SnGeO4, sheet, uniaxial ε = -1.6% along the shortest lattice translation by GGA-PBEsol → ionization potential (IP) 8.56 eV